First-principles data

According to r²SCAN+rVV10, Zn2Sb3I (C2/c, #15) has a heat of formation of -0.20 eV atom⁻¹.

According to r²SCAN+rVV10, Dy6H8O3Cl4 (P3m1, #156) has a heat of formation of -2.06 eV atom⁻¹.

At the r²SCANh level, AuInO2 (R-3m, #166) shows a heat of formation of -1.17 eV atom⁻¹.

According to DFT (r2SCAN), Ni5Ta3O12 (R3c, #161) has a heat of formation of -2.06 eV atom⁻¹.

At the r²SCANh level, Zr3O3N2 (Cmcm) shows a heat of formation of -2.93 eV atom⁻¹.

At the r²SCAN+rVV10 level, Dy2CF2 (R-3m, #166) shows a heat of formation of -2.68 eV atom⁻¹.

According to r²SCAN+rVV10, LiNi4Zn4GaGe2 (Imma) has a heat of formation of -0.25 eV atom⁻¹.

At the hybrid DFT (HSE06) level, SrTiSiO5 (P212121) shows a heat of formation of -3.10 eV atom⁻¹.

According to OFR2, Pt8Ga2AlGe5 (Pm, #6) has a heat of formation of -0.60 eV atom⁻¹.

At the DFT (r2SCAN) level, L21 Co2HfAl shows a heat of formation of -0.57 eV atom⁻¹.

According to r²SCAN+rVV10, BaAu2SiSe4 (I222) has a heat of formation of -0.84 eV atom⁻¹.

According to DFT (r2SCAN), Li2SnO3 (Fddd) has a heat of formation of -2.06 eV atom⁻¹.

At the DFT (r2SCAN) level, rock-salt MgSe (Fm-3m, #225) shows a heat of formation of -1.46 eV atom⁻¹. Experimentally, it has a formation enthalpy of -272.3 kJ/mol (rocksalt, 298 K).

At the DFT (r2SCAN) level, Zn5BeGa2Al10O24 (C2, #5) shows a heat of formation of -2.78 eV atom⁻¹.

At the r²SCAN+rVV10 level, Ca3BiI3 (I4132, #214) shows a heat of formation of -1.60 eV atom⁻¹.

At the DFT (r2SCAN) level, Pt4Cu8Be36H (P1) (no spin) shows a heat of formation of -0.23 eV atom⁻¹.

At the DFT (r2SCAN) level, LiAg3O4 (P2/m, #10) shows a heat of formation of -0.51 eV atom⁻¹.

According to r²SCAN+rVV10, BaAc5Sb2Te3S (P4/mmm, #123) has a heat of formation of -1.80 eV atom⁻¹.

At the hybrid DFT (HSE06) level, Sr2MoO5 (P1, #1) shows a heat of formation of -2.58 eV atom⁻¹.

According to r²SCAN+rVV10, As7Cl3 (P-3, #147) has a heat of formation of -0.34 eV atom⁻¹.

At the DFT (r2SCAN) level, NdN (F-43m, #216) shows a heat of formation of -1.41 eV atom⁻¹. In the lab, NdN (NaCl type, Fm-3m) shows a formation enthalpy of -73 kcal/mol, or -1.58 eV/atom.

At the r²SCAN+rVV10 level, KW4N5 (P4/mmm) shows a heat of formation of -0.35 eV atom⁻¹.

According to hybrid DFT (HSE06), Ba2SrMg2Cu2P4 (P-3m1, #164) has a heat of formation of -0.97 eV atom⁻¹.

According to DFT (r2SCAN), Nb24O25 (P4/mmm) has a heat of formation of -2.21 eV atom⁻¹.